Relaxed structures from a DFT study of one triplet O2 molecule in amorphous Sc2O3

They can include metastable forms, forms that only their symmetry keeps from distorting, and reference structures, such as a clean host or a free molecule. Many lattices were held, and may come from another functional. Learned potentials proposed many of the starting structures, and made any amorphous part.

A cell of the film with one added O2 (65 O and 42 Sc atoms, net moment 2 μB), relaxed in r2SCAN+rVV10:
107
Lattice="11.0257 -0.1217 -0.1892 -0.119 10.6188 0.1694 -0.1896 0.1707 10.7749" pbc="T T T"
Sc 10.217 2.765 0.021
O 9.769 8.782 0
Sc 3.224 0.719 0.154
O 5.223 1.516 0.246
Sc 2.753 6.509 0.521
O 7.521 6.735 0.541
O 4.711 7.089 0.54
Sc 5.594 8.828 0.657
Sc 8.989 -0.067 0.839
O 4.126 4.758 0.791
O 1.537 8.108 0.774
O 6.689 4.051 0.992
O 9.433 4.39 0.972
O 0.323 0.145 1.343
O 0.717 3.152 1.506
O 9.324 1.798 1.655
O 10.426 6.744 1.735
Sc 2.812 3.49 1.848
Sc 5.752 5.827 1.833
O 7.104 1.401 1.854
O 4.587 9.812 2.029
O 2.88 1.324 2.074
Sc 0.321 8.786 2.179
Sc 4.952 1.123 2.335
O 2.101 5.511 2.269
Sc 8.461 7.257 2.342
O 7.24 0.211 2.387
Sc 8.192 3.511 2.381
O 6.479 7.965 2.476
O 9.268 9.211 2.519
Sc 0.075 4.934 2.564
Sc 0.577 1.509 2.897
O 4.439 2.94 3.089
O 7.405 5.323 3.354
O 9.807 3.804 3.643
O 4.701 5.629 3.616
O 1.372 8.187 3.765
Sc 5.517 9.088 3.817
O 1.723 3.091 3.868
Sc 2.61 6.359 3.99
O 7.278 2.551 4.102
O 9.128 7.407 4.239
O 4.686 0.265 4.291
O 10.061 0.921 4.268
Sc 5.753 3.879 4.281
O 1.692 0.427 4.369
Sc 8.999 9.723 4.433
O 0.735 5.616 4.509
Sc 3.221 1.841 4.57
O 3.992 8.008 4.58
O 7.081 9.958 5.033
Sc 9.11 2.622 5.096
Sc 0.018 7.363 5.201
Sc 2.489 9.29 5.193
Sc 8.128 6.063 5.304
O 4.949 2.493 5.593
Sc 4.981 6.423 5.588
O 6.692 7.403 5.644
O 10.589 9.255 5.614
Sc 6.305 0.979 5.69
Sc 1.171 3.958 5.712
O 3.15 5.188 5.83
Sc 0.619 0.686 6.165
O 5.96 4.735 6.192
O 10.754 2.494 6.3
O 1.735 7.677 6.263
O 2.449 2.53 6.432
O 8.664 4.414 6.436
O 9.857 6.708 6.62
O 7.887 1.903 6.813
Sc 4.065 3.561 7.036
O 2.197 10.205 6.98
Sc 6.28 8.665 7.246
O 4.524 7.282 7.307
Sc 10.048 8.615 7.443
O 0.929 5.05 7.542
Sc 2.49 6.375 7.479
O 5.642 10.536 7.471
O 10.508 0.11 7.669
Sc 7.049 3.717 7.668
Sc 9.96 5.083 7.88
O 8.163 8.846 7.9
Sc 9.605 1.875 8.019
O 5.419 2.581 8.44
O 3.534 4.773 8.633
Sc 2.444 9.359 8.776
O 8.552 3.696 9.056
O 0.397 8.593 9.061
Sc 5.748 0.625 9.214
O -0.056 3.211 9.177
O 6.177 5.066 9.165
Sc 4.814 6.624 9.237
O 6.012 8.182 9.224
O 9.178 6.46 9.306
O 2.85 7.35 9.27
Sc 1.673 4.089 9.372
O 1.786 0.326 9.56
Sc 7.914 8.265 9.804
O 9.464 1.097 9.917
O 4.109 10.093 9.958
Sc -0.152 10.429 10.06
Sc 4.872 3.629 10.295
Sc 7.813 5.166 10.394
O 0.964 5.646 10.414
O 2.8 2.881 10.526
Sc -0.247 7.266 10.605
O 7.009 10.13 10.664

A cell of the film with one added O2 (65 O and 42 Sc atoms, net moment 2 μB), relaxed in r2SCAN+rVV10:
107
Lattice="10.5158 -0.1217 0.1076 -0.1169 10.9797 0.0817 0.1047 0.0824 10.8449" pbc="T T T"
Sc 0.955 6.748 0.14
Sc 3.993 5.836 0.245
O 5.096 7.723 0.321
O 3.927 1.446 0.436
O 6.17 10.666 0.815
O 3.531 9.962 0.927
O 7.911 8.026 1.036
Sc 10.199 1.241 1.122
Sc 6.565 3.986 1.134
Sc 9.733 4.086 1.121
O 8.111 5.349 1.127
O -0.007 8.285 1.31
Sc 2.516 2.766 1.44
O 2.584 6.946 1.384
O 8.962 10.541 1.441
O 8.364 2.506 1.662
O 0.135 5.767 1.881
O 1.219 0.253 2.021
Sc 4.797 0.588 2.058
O 0.467 2.949 2.129
Sc 3.839 8.438 2.147
O 5.273 5.244 2.173
Sc 7.238 9.582 2.228
O 5.826 2.51 2.397
Sc 8.951 6.829 2.354
O 2.883 4.348 2.613
Sc 10.369 9.597 2.766
O 3.379 1.796 3.012
Sc 1.929 5.991 3.046
O 5.704 8.482 2.972
O 6.479 0.025 3.412
Sc 7.546 1.726 3.428
O 8.707 8.716 3.54
O 3.727 10.147 3.535
Sc 4.506 3.602 3.564
Sc 5.577 6.552 3.694
Sc 2.227 0.32 3.804
O 3.423 7.25 3.839
O 7.612 6.284 3.85
O 9.317 0.88 4.063
Sc 10.505 2.611 4.18
O 9.176 4.089 4.458
O 0.754 6.828 4.477
O 0.904 9.694 4.475
Sc 5.281 9.795 4.815
O 5.493 4.953 4.909
O 1.079 1.35 5.143
O 6.923 2.655 5.067
Sc 8.056 7.824 5.218
O 3.486 3.382 5.32
O 1.1 3.951 5.278
Sc 2.171 8.134 5.348
O 4.582 1.551 5.371
Sc 7.495 4.637 5.391
O 6.094 8.014 5.515
Sc 10.376 5.317 5.636
Sc 9.964 10.735 5.848
O 3.574 0.991 6.005
O 8.596 6.237 6.292
O 3.759 9.282 6.281
Sc 1.98 2.591 6.512
O 3.349 6.552 6.516
O 6.077 10.861 6.489
Sc 4.358 4.678 6.645
O 8.818 9.01 6.671
Sc 6.968 1.859 6.85
O 8.719 0.731 7.111
Sc 4.945 7.668 7.118
O 1.126 7.931 7.077
O 8.059 3.605 7.376
O 0.62 10.795 7.378
O 0.081 5.512 7.571
O 5.785 5.892 7.552
O 5.425 3.162 7.693
Sc 4.34 10.75 7.711
O 2.695 4.267 7.765
Sc 1.955 6.198 7.915
Sc 7.466 9.926 7.942
O 0.503 2.716 7.979
Sc 9.325 7.109 8.063
O 5.57 9.067 8.414
Sc 1.342 9.348 8.487
O 3.09 1.574 8.648
Sc 10.136 0.831 8.695
Sc 9.597 3.965 8.716
Sc 6.68 4.532 8.668
O 5.888 0.654 9.012
O 8.364 5.604 9.219
O 8.021 8.22 9.195
O 3.176 9.894 9.194
Sc 1.9 3.412 9.417
Sc 4.725 2.355 9.541
O 0.118 7.916 9.495
O 8.408 10.707 9.584
O 2.692 6.615 9.684
O 0.509 10.574 10.026
O 9.345 2.21 10.13
O 6.616 2.954 10.237
O 0.456 4.766 10.216
Sc 5.047 9.604 10.345
O 5.893 5.348 10.385
Sc 2.528 0.281 10.537
Sc 7.504 1.16 10.511
Sc 7.188 6.889 10.534
O 3.459 3.953 10.629
Sc 9.394 9.177 10.65
O 1.427 2.014 10.779

A cell of the film with one added O2 (65 O and 42 Sc atoms, net moment 2 μB), relaxed in r2SCAN+rVV10:
107
Lattice="10.5158 -0.1217 0.1076 -0.1169 10.9797 0.0817 0.1047 0.0824 10.8449" pbc="T T T"
Sc 2.331 0.07 0.217
Sc 0.916 6.804 0.196
O 3.887 1.509 0.386
O 5.064 7.916 0.447
O 6.356 10.82 0.815
Sc 6.793 3.901 1.112
O 8.247 5.398 1.071
O 7.843 8.069 1.066
Sc 9.859 4.146 1.209
O 2.616 6.913 1.329
O -0.041 8.291 1.339
O 3.734 10.116 1.317
Sc 10.095 1.269 1.428
Sc 2.603 2.807 1.435
O 5.584 5.521 1.357
O 8.993 10.499 1.362
O 8.43 2.673 1.718
Sc 5.006 0.744 1.948
O 1.307 0.243 2.047
O 0.184 5.815 2.013
O 0.636 3.009 2.196
Sc 3.943 8.378 2.238
O 5.917 2.581 2.345
Sc 8.962 6.888 2.336
Sc 7.276 9.644 2.337
O 3.19 4.263 2.664
Sc 10.412 9.649 2.824
O 3.484 1.639 2.996
Sc 2.066 5.843 3.041
Sc 5.663 6.361 3.239
O 5.853 8.428 3.186
O 6.436 0.119 3.47
O 9.434 0.905 3.468
Sc 7.62 1.86 3.495
O 8.755 8.725 3.571
O 3.641 6.944 3.722
Sc 4.562 3.285 3.755
O 7.618 6.254 3.831
O 3.571 9.528 3.939
Sc 2.542 0.185 4.057
Sc 0.099 2.536 4.149
O 1.05 9.473 4.423
O 9.116 3.817 4.487
O 5.4 4.938 4.557
O 1.149 6.523 4.713
O 6.55 2.704 4.983
Sc 5.251 9.917 5.074
O 1.132 1.051 5.239
Sc 8.023 7.826 5.223
Sc 2.582 8.04 5.234
O 1.147 3.711 5.362
Sc 7.408 4.676 5.401
O 3.986 0.502 5.612
O 3.794 3.049 5.578
Sc 10.411 5.113 5.65
O 8.866 1.703 6.101
O 6.42 8.486 6.118
O 8.759 6.265 6.17
Sc 0.209 9.993 6.171
Sc 5.396 1.89 6.361
Sc 4.324 4.758 6.484
O 6.248 0.057 6.631
Sc 2.102 2.33 6.579
O 3.51 6.598 6.556
O 3.888 9.056 6.595
O 9.124 0.628 6.677
O 6.151 5.766 6.827
O 8.992 8.924 6.775
O 1.212 8.236 6.999
O 8.171 3.775 7.299
Sc 5.159 7.547 7.434
O 0.106 5.545 7.591
O 5.345 3.393 7.728
O 2.713 4.422 7.796
Sc 1.952 6.32 7.777
Sc 7.364 9.787 7.843
Sc 4.189 10.678 7.777
O 0.963 10.817 7.77
O 0.587 2.696 8.044
O 3.416 1.629 8.108
Sc 9.286 7.083 8.071
Sc 6.693 4.686 8.444
O 5.562 9.161 8.613
Sc 9.558 3.95 8.708
Sc 1.546 9.167 8.836
O 5.804 0.736 9.183
Sc 10.563 0.883 9.163
O 7.943 8.211 9.221
O 8.327 5.609 9.255
O 5.525 6.205 9.327
O 8.557 10.819 9.295
Sc 1.871 3.61 9.419
Sc 4.698 2.428 9.487
O 2.554 7.066 9.529
O 0.018 7.892 9.507
O 3.22 10.071 9.548
O 9.313 2.292 10.145
Sc 7.503 1.211 10.218
O 6.571 3.201 10.165
O 0.514 4.866 10.283
O 0.604 10.376 10.278
Sc 5.09 9.815 10.46
O 3.444 4.089 10.603
Sc 7.085 6.899 10.583
Sc 9.311 9.18 10.637
O 1.389 1.947 10.659
Sc 4.115 6.161 10.786

A cell of the film with one added O2 (65 O and 42 Sc atoms, net moment 2 μB), relaxed in r2SCAN+rVV10:
107
Lattice="10.5158 -0.1217 0.1076 -0.1169 10.9797 0.0817 0.1047 0.0824 10.8449" pbc="T T T"
Sc 1.05 6.835 0.187
O 3.914 1.362 0.444
O 5.064 7.782 0.581
O 6.088 10.602 0.782
Sc 10.18 1.307 1.127
Sc 9.904 4.155 1.108
O 7.937 7.962 1.058
O 3.438 9.882 1.107
Sc 6.872 3.74 1.243
O 8.306 5.337 1.184
O 0.02 8.361 1.342
Sc 2.666 2.764 1.425
O 5.722 5.39 1.361
O 2.713 6.758 1.392
O 8.832 10.606 1.364
O 1.178 0.252 1.848
O 8.541 2.614 1.867
O 0.288 5.788 1.885
Sc 4.764 0.432 2.073
O 0.663 3.04 2.106
Sc 7.153 9.453 2.191
Sc 3.706 8.353 2.342
O 5.908 2.37 2.388
Sc 9.171 6.873 2.481
O 3.377 4.277 2.588
Sc 10.251 9.788 2.734
O 3.382 1.653 3.02
Sc 1.995 5.633 3.087
Sc 5.794 6.268 3.177
O 5.637 8.282 3.231
Sc 7.586 1.653 3.525
O 8.595 8.795 3.495
O 6.374 10.91 3.501
O 3.763 10.055 3.692
Sc 4.609 3.153 3.801
O 7.625 6.193 3.86
O 2.807 7.295 3.931
O 9.403 0.868 3.953
Sc 0.095 2.846 4.023
Sc 2.411 0.354 4.18
O 10.387 6.95 4.407
O 0.763 9.899 4.428
O 1.269 4.483 4.621
O 5.323 4.912 4.556
O 9.132 3.902 4.748
Sc 5.417 9.729 4.9
O 6.67 2.635 5.056
Sc 1.418 8.132 5.071
O 1.042 1.556 5.202
Sc 8.245 7.81 5.246
Sc 7.344 4.684 5.431
O 3.636 2.873 5.535
Sc 10.28 5.3 5.629
Sc 9.919 10.886 5.842
O 3.496 0.682 5.97
O 6.459 8.322 6.066
O 8.584 6.208 6.381
Sc 4.347 4.55 6.532
O 3.985 9.18 6.491
O 2.643 9.328 6.487
O 6.012 10.943 6.511
O 9.038 9.06 6.625
Sc 2.19 2.154 6.813
Sc 6.885 1.85 6.919
O 6.151 5.531 6.913
O 3.694 6.501 6.856
O 0.969 7.709 7.009
O 8.66 0.717 7.069
O 0.675 10.893 7.349
O 8.05 3.488 7.442
O 0.109 5.355 7.545
Sc 5.364 7.321 7.554
O 2.661 4.177 7.659
O 5.375 3.191 7.769
Sc 7.428 9.78 7.752
Sc 4.342 10.906 7.831
Sc 2.035 6.133 7.878
O 0.524 2.621 8.044
Sc 9.387 6.983 8.135
Sc 1.354 9.348 8.412
O 3.167 1.592 8.585
Sc 6.694 4.543 8.574
O 5.573 9.149 8.56
Sc 10.081 0.768 8.703
Sc 9.593 3.864 8.709
O 5.949 0.838 8.958
O 8.001 8.05 9.162
O 8.384 5.456 9.326
O 3.109 9.942 9.29
Sc 1.896 3.437 9.416
O 5.629 6.134 9.403
O 0.138 7.932 9.5
O 8.332 10.592 9.487
Sc 4.715 2.426 9.612
O 2.665 6.732 9.638
O 0.451 10.542 9.965
O 9.271 2.12 10.163
O 0.537 4.792 10.183
O 6.601 3.106 10.295
Sc 7.437 1.014 10.394
Sc 4.914 9.502 10.438
O 3.537 3.973 10.553
Sc 7.223 6.722 10.647
Sc 9.344 9.129 10.61
Sc 2.373 0.178 10.768
O 1.448 2.044 10.762
Sc 4.176 6.006 10.898

A cell of the film with one added O2 (65 O and 42 Sc atoms, net moment 2 μB), relaxed in r2SCAN+rVV10:
107
Lattice="10.5158 -0.1217 0.1076 -0.1169 10.9797 0.0817 0.1047 0.0824 10.8449" pbc="T T T"
Sc 2.102 0.004 0.138
O 5.082 7.89 0.331
O 3.856 1.053 0.437
Sc 1.393 7.494 0.549
O 2.702 9.142 0.734
Sc 10.108 1.528 0.808
O 5.971 10.528 0.806
O 7.885 8.083 0.921
Sc 7.005 3.859 1.069
O 5.714 5.494 1.307
O 8.758 10.823 1.389
Sc 2.672 2.734 1.523
Sc 10.04 4.406 1.492
O 10.434 8.555 1.482
O 2.893 6.651 1.565
O 8.307 5.372 1.677
O 8.673 2.711 1.807
O 1.275 0.359 2.057
Sc 4.993 0.696 2.091
Sc 3.933 8.359 2.136
O 0.767 3.126 2.2
O 0.412 6.142 2.224
Sc 7.148 9.551 2.201
O 6.032 2.496 2.364
Sc 9.071 7.062 2.359
O 3.404 4.271 2.706
Sc 10.194 10.032 2.863
O 3.509 1.675 3.103
Sc 5.613 6.29 3.249
O 5.832 8.347 3.155
O 3.895 10.124 3.159
Sc 2.169 5.769 3.323
O 6.558 0.043 3.443
Sc 7.708 1.758 3.454
O 8.654 8.79 3.53
Sc 4.686 3.175 3.893
O 7.509 6.294 3.923
O 3.52 7.289 3.912
Sc 2.426 0.129 3.963
O 9.446 0.762 3.999
Sc 0.166 2.679 4.054
O 0.86 9.653 4.421
O 9.233 3.9 4.646
O 5.346 4.936 4.644
Sc 5.249 9.811 4.816
O 1.094 6.615 4.877
O 6.774 2.711 4.985
O 1.237 1.299 5.129
O 1.327 3.946 5.099
Sc 7.96 7.853 5.178
Sc 7.448 4.758 5.384
Sc 2.244 8.161 5.388
O 3.824 2.89 5.639
Sc 10.457 5.132 5.82
O 3.376 10.047 5.786
Sc 9.988 10.685 5.803
O 6.276 8.468 6.019
O 8.777 6.311 6.178
O 5.928 0.118 6.329
Sc 2.061 2.573 6.533
Sc 4.363 4.62 6.558
O 8.925 9.022 6.609
Sc 6.865 1.924 6.791
O 3.7 6.72 6.819
O 8.527 0.67 6.926
O 6.236 5.518 6.925
O 1.278 8.079 7.162
O 0.518 10.964 7.341
O 8.053 3.57 7.476
Sc 5.506 7.289 7.641
Sc 7.197 9.828 7.625
Sc 4.104 10.948 7.581
O 2.633 4.375 7.699
O 5.372 3.122 7.785
O 0.045 5.615 7.786
Sc 9.444 7.386 7.866
O 0.386 2.741 7.971
Sc 2.051 6.326 7.96
O 3.1 1.703 8.192
O 5.234 9.192 8.348
Sc 9.847 0.852 8.521
Sc 1.264 9.603 8.467
Sc 6.567 4.435 8.623
O 7.514 7.696 8.651
Sc 9.506 3.912 8.901
O 5.72 0.61 9.005
O 3.001 10.209 9.22
Sc 1.835 3.367 9.37
O 5.395 5.997 9.368
O 8.158 10.446 9.375
O 10.456 8.328 9.458
Sc 4.576 2.246 9.551
O 2.452 6.651 9.845
O 9.017 2.003 9.989
O 9.287 6.415 9.976
O 7.891 4.823 10.089
O 0.278 10.924 10.072
Sc 4.725 9.683 10.229
Sc 7.258 0.923 10.33
O 6.365 2.828 10.352
O 0.272 4.145 10.393
O 3.504 3.84 10.583
Sc 6.895 6.876 10.617
Sc 9.35 9.407 10.718
O 1.583 2.02 10.812
Sc 4.063 5.807 10.918
O 10.137 6.302 10.919

A cell of the film with one added O2 (65 O and 42 Sc atoms, net moment 2 μB), relaxed in r2SCAN+rVV10:
107
Lattice="10.5158 -0.1217 0.1076 -0.1169 10.9797 0.0817 0.1047 0.0824 10.8449" pbc="T T T"
Sc 1.95 10.883 0.135
O 9.374 6.48 0.208
O 3.851 0.86 0.325
O 4.935 7.934 0.294
Sc 1.282 7.365 0.44
Sc 3.845 5.361 0.558
Sc 6.508 6.822 0.667
O 2.567 9.074 0.676
Sc 10.067 1.602 0.846
O 6.028 10.59 0.818
Sc 6.679 3.877 1.135
O 7.864 8.23 1.194
O 8.829 10.846 1.323
Sc 2.469 2.537 1.443
Sc 9.806 4.433 1.358
O -0.037 8.672 1.46
O 8.036 5.478 1.559
O 2.766 6.725 1.595
O 8.441 2.807 1.7
O 1.286 0.493 1.965
Sc 4.962 0.74 2.049
O 0.561 3.119 2.046
O 5.471 5.688 2.031
O 0.302 6.076 2.012
Sc 3.839 8.367 2.085
O 3.183 4.287 2.336
Sc 7.23 9.73 2.299
O 5.87 2.621 2.44
Sc 9.087 7.149 2.528
Sc 10.228 10.105 2.838
O 3.455 1.76 3.033
O 5.754 8.503 2.96
O 3.824 10.201 3.087
Sc 2.006 5.844 3.265
O 6.501 0.188 3.441
Sc 7.665 1.88 3.469
O 8.688 8.894 3.623
Sc 4.455 3.428 3.762
O 9.457 0.956 3.904
Sc 5.596 6.664 3.883
Sc 2.467 0.27 4.002
Sc 0.248 2.855 4.011
O 7.639 6.38 4.024
O 3.432 7.366 3.989
O 0.864 9.873 4.389
O 0.739 6.964 4.497
O 9.333 3.986 4.711
O 1.505 4.341 4.673
Sc 5.227 9.829 4.686
O 5.36 4.932 4.809
O 1.257 1.515 5.125
O 6.891 2.742 5.053
Sc 2.031 8.343 5.209
Sc 8.106 7.88 5.412
Sc 7.541 4.708 5.545
O 3.825 2.883 5.558
Sc 0.071 5.444 5.586
O 6.038 8.117 5.553
Sc 10.074 -0.035 5.697
O 3.38 10.103 5.689
O 8.88 6.234 6.282
O 8.905 9.391 6.348
O 5.938 10.95 6.344
Sc 2.237 2.421 6.708
Sc 4.471 4.514 6.651
Sc 6.879 1.87 6.82
O 3.86 6.505 7.029
O 8.633 0.8 7.088
O 1.491 7.941 7.065
O 6.282 5.465 7.164
O 0.64 10.886 7.267
O 8.057 3.47 7.399
Sc 5.634 7.371 7.399
Sc 4.209 10.754 7.497
O 2.731 4.214 7.745
O 0.292 5.422 7.664
Sc 7.365 9.911 7.681
O 5.449 3.078 7.846
O 7.601 7.871 7.866
O 3.353 1.442 8.039
O 0.604 2.61 8.01
Sc 2.179 6.238 8.026
Sc 9.335 6.848 8.2
O 5.339 9.132 8.328
Sc 1.296 9.439 8.385
Sc 10.061 0.733 8.601
Sc 9.63 3.715 8.658
Sc 6.673 4.364 8.796
O 5.895 0.542 8.951
O 8.425 5.275 9.072
O 3.039 10.028 9.121
O 0.228 8.047 9.445
O 8.291 10.29 9.441
Sc 4.629 2.119 9.49
Sc 1.826 3.673 9.515
O 9.105 1.938 9.926
O 2.382 5.989 10.004
O 0.351 10.604 9.957
O 8.49 6.984 10.222
Sc 4.776 9.733 10.195
Sc 7.399 0.853 10.335
O 0.085 4.206 10.346
O 6.492 2.757 10.38
O 5.859 5.355 10.392
O 1.467 1.974 10.624
O 3.552 3.568 10.63
Sc 9.418 9.176 10.748

A cell of the film (63 O and 42 Sc atoms), relaxed in r2SCAN+rVV10:
105
Lattice="10.5158 -0.1217 0.1076 -0.1169 10.9797 0.0817 0.1047 0.0824 10.8449" pbc="T T T"
Sc 2.114 0.018 0.093
O 3.856 1.105 0.421
O 5.048 7.849 0.361
Sc 1.325 7.446 0.463
O 2.66 9.139 0.729
O 5.96 10.54 0.785
O 7.86 8.08 0.931
Sc 10.108 1.432 1.011
O 8.296 5.423 1.142
Sc 6.907 3.827 1.233
Sc 10.014 4.355 1.283
O 5.678 5.471 1.421
O 8.744 10.761 1.412
Sc 2.651 2.739 1.509
O 2.822 6.632 1.53
O 10.399 8.48 1.503
O 8.615 2.723 1.874
O 1.202 0.342 2.03
O 0.311 6.088 1.974
Sc 4.948 0.659 2.094
Sc 3.879 8.329 2.133
O 0.71 3.123 2.174
Sc 7.115 9.53 2.207
Sc 8.997 6.993 2.309
O 5.981 2.457 2.416
O 3.349 4.248 2.74
Sc 10.189 9.941 2.893
O 3.46 1.66 3.094
Sc 2.107 5.761 3.239
O 5.795 8.335 3.17
O 3.854 10.101 3.157
Sc 5.582 6.296 3.309
O 6.527 0.012 3.445
Sc 7.689 1.702 3.522
O 8.621 8.739 3.522
O 7.568 6.222 3.823
Sc 4.632 3.159 3.916
O 3.49 7.223 3.897
Sc 2.416 0.137 4.007
O 9.45 0.747 4.006
Sc 0.161 2.692 4.07
O 0.86 9.655 4.44
O 9.241 3.906 4.643
O 5.381 4.892 4.667
O 0.961 6.715 4.664
Sc 5.249 9.786 4.84
O 6.793 2.664 5.036
O 1.343 3.991 5.085
O 1.223 1.312 5.179
Sc 7.987 7.821 5.21
Sc 2.187 8.177 5.332
Sc 7.456 4.702 5.383
O 3.85 2.852 5.675
Sc 10.459 5.212 5.728
O 3.372 10.06 5.767
Sc 9.968 10.658 5.88
O 6.274 8.413 6.024
O 8.728 6.253 6.206
O 5.943 0.082 6.337
Sc 2.079 2.612 6.544
Sc 4.428 4.604 6.598
O 8.908 8.97 6.641
O 3.762 6.653 6.841
Sc 6.879 1.878 6.871
O 6.287 5.543 6.941
O 8.582 0.642 6.987
O 1.4 8.043 7.141
O 0.534 10.845 7.406
O 8.119 3.466 7.475
Sc 4.095 10.935 7.591
O 2.692 4.353 7.726
O 0.134 5.586 7.651
Sc 5.502 7.298 7.672
Sc 7.243 9.815 7.68
O 5.439 3.186 7.807
O 0.474 2.698 7.986
Sc 2.095 6.301 7.966
Sc 9.216 7.076 8.09
O 3.172 1.722 8.255
O 5.198 9.231 8.349
Sc 1.221 9.437 8.539
Sc 9.937 0.842 8.602
Sc 6.738 4.48 8.612
Sc 9.639 3.989 8.791
O 7.454 7.919 8.774
O 5.863 0.737 8.966
O 2.969 10.182 9.205
O 8.343 5.546 9.322
Sc 1.894 3.359 9.387
O 5.518 5.965 9.424
O 8.222 10.498 9.434
Sc 4.669 2.319 9.531
O 10.439 7.964 9.622
O 2.592 6.78 9.791
O 9.153 2.032 10.107
O 0.315 10.74 10.065
O 0.43 4.494 10.244
O 6.539 3.046 10.349
Sc 4.7 9.608 10.25
Sc 7.349 0.953 10.364
O 3.532 3.854 10.612
Sc 7.044 6.815 10.596
Sc 9.342 9.318 10.721
O 1.483 2.027 10.814
Sc 4.114 5.868 10.913
